DFT results

Calculations on Mg2SnGeO6 in R3, No. 146 with RPBE yield a hole conductivity effective mass (directional harmonic mean) of 1.971 m0.

With PET-MAD-S 1.6 (machine-learned potential), we obtain for MgHg3S3Se in Pm, No. 6 a B_0 of 52 GPa.

With PET-OMat-S (machine-learned potential), we obtain for Ta2NbP3 in P-6 a second-order elastic constant C44 of 70.01 GPa and a Poisson's ratio ν_H in the Hill approximation of 0.391.

With DFT (PBE), we obtain for TiO2 in Fd-3m, No. 227 an isotropic shear modulus μ (Hill approximation) of 17.52 GPa, a Young's modulus E in the Hill approximation of 49.41 GPa, a Poisson's ratio ν_H in the Hill approximation of 0.410, a speed of sound (longitudinal, polycrystalline) of 8.000 km s⁻¹, a transverse wave speed c_T in a polycrystalline solid of 3.125 km s⁻¹ and a Debye characteristic temperature from elastic data of 362.4 K. In the lab, TiO2 (phase not stated) shows a shear modulus of 111 GPa and a Debye temperature of 758 K (approximate). In the lab, TiO2 (rutile, P42/mnm) shows a Young's modulus of 283 GPa (ceramic), a Poisson's ratio of 0.29, a longitudinal speed of sound of 9.21 km/s (isotropic polycrystalline average) and a transverse speed of sound of 5.138 km/s (single crystal, 298 K, Hill average from single-crystal constants, ultrasonic pulse).

Calculations on Fe2MnNi2 in I4mm, No. 107 with PET-OMat-S (machine-learned potential) yield an E_form of 0.0 eV/atom.

With DFT (r2SCAN), we obtain for α-quartz BeF2 in P3121, No. 152 ((0001)-plane biaxial strain: -0.75%) a calculated band gap of 9.3 eV.

With DFT (r2SCAN), we obtain for Sc3GaAl2N6 in Amm2, No. 38 an E_form of -1.5 eV/atom.

Calculations on NbHfP in Pnma, No. 62 with DFT (PBEsol) yield an electronic DOS in a window of about ±0.4 eV centered on the Fermi energy of 0.542 states/eV per atom.

Calculations on Co2ZrSi2 in I4/mmm, No. 139 with SevenNet-l3i5 (machine-learned potential) yield a volume per atom of 14 Å³ per atom.

Calculations on MoAlN2 in P4/mmm, No. 123 (lattice parameters set to MoVN2 values) with DFT (PBEsol) (remark: without LO-TO splitting) yield a highest optical phonon frequency at Γ of 639 1/cm.

Calculations on orthorhombic CaCl2 in Pnnm with HSE06@PBE yield a calculated min. direct gap of 7.219 eV. In experiments on it, the band gap is 10.5 eV (single crystal, XPS and quantum yield).

Calculations on Th3Al2 in P4/mbm, No. 127 with DFT (r2SCAN) yield an electronic DOS in a window of about ±0.2 eV centered on the Fermi energy of 1.109 states/eV per atom.

Calculations on WTaO4 in P-421m, No. 113 with PET-OMat-S (machine-learned potential) (remark: doubtful: it relaxed to a cell whose proportions differ from the given one's by over 8%) yield an isotropic shear modulus μ (Hill approximation) of 77.61 GPa, a Young's modulus E in the Hill approximation of 206.7 GPa, a second-order elastic constant C11 of 260.1 GPa, a second-order elastic constant C12 of 185.4 GPa, a second-order elastic constant C13 of 155.5 GPa and a second-order elastic constant C33 of 336.7 GPa.

With rev-vdW-DF2, we obtain for TiWN in Cm, No. 8 an electronic DOS in a window of about ±0.2 eV centered on the Fermi energy of 0.370 states/eV per atom.

With DFT (PBEsol), we obtain for SrTaNb2O6 in Amm2, No. 38 ((100)-plane biaxial strain: -2%) an electronic DOS in a window of about ±0.2 eV centered on the Fermi energy of 0.421 states/eV per atom.

With DFT-LDA, we obtain for Hf3SnO8 in P-43m, No. 215 (5 GPa) a hole conductivity effective mass (directional harmonic mean) of 1.524 m0.